With r2SCAN+SOC, we obtain for tetragonal Sr₂ZnGa₃Al₄ (P4̄m2) (fixed La₂ZnGa₃Al₄ cell) a calculated band gap of 0.0 eV.